Simulation summary

- KCdAs (P4/nmm): r2SCAN+rVV10 linear pressure coefficient of Eg 77.5 meV/GPa, computed ∂Eg/∂(ln V) -2.51 eV, computed direct band gap deformation potential ∂Eg,dir/∂ln V -2.71 eV, hydrostatic bulk modulus 32.3 GPa
- Ba2Zr7O16 (R-3): DFT-r2SCAN linear pressure coefficient of Eg 17.3 meV/GPa, computed ∂Eg/∂(ln V) -3.23 eV, computed direct band gap deformation potential ∂Eg,dir/∂ln V -2.65 eV, hydrostatic bulk modulus 186 GPa
- M-type YTaO₄: DFT-r2SCAN linear pressure coefficient of Eg 1.8 meV/GPa, computed ∂Eg/∂(ln V) -0.29 eV, computed direct band gap deformation potential ∂Eg,dir/∂ln V 0.55 eV, hydrostatic bulk modulus 161 GPa
- BaV₂F₆ (P3̄1m): r2SCAN+U linear pressure coefficient of Eg 32.0 meV/GPa, computed ∂Eg/∂(ln V) -2.06 eV, computed direct band gap deformation potential ∂Eg,dir/∂ln V -2.14 eV, log-log slope of magnetic moment versus volume 0.09, hydrostatic bulk modulus 64.2 GPa
- NH₄Al(CO₃)(OH)₂ (Pnma): r2SCAN+rVV10 linear pressure coefficient of Eg 163 meV/GPa, computed ∂Eg/∂(ln V) -7.14 eV, computed direct band gap deformation potential ∂Eg,dir/∂ln V -7.14 eV, hydrostatic bulk modulus 43.7 GPa
- Pb₂HgO₂Cl₂ (C2/m): r2SCAN+rVV10 linear pressure coefficient of Eg -122 meV/GPa, computed ∂Eg/∂(ln V) 4.81 eV, computed direct band gap deformation potential ∂Eg,dir/∂ln V 4.76 eV, hydrostatic bulk modulus 39.3 GPa
- Ga₂I₃ (P2₁/c): r2SCAN+rVV10 linear pressure coefficient of Eg -124 meV/GPa, computed ∂Eg/∂(ln V) 1.54 eV, computed direct band gap deformation potential ∂Eg,dir/∂ln V 1.90 eV, hydrostatic bulk modulus 12.5 GPa
- MgBeSi₂As₄ (I4̄): DFT-r2SCAN linear pressure coefficient of Eg -25.8 meV/GPa, computed ∂Eg/∂(ln V) 1.89 eV, computed direct band gap deformation potential ∂Eg,dir/∂ln V 1.89 eV, hydrostatic bulk modulus 73.4 GPa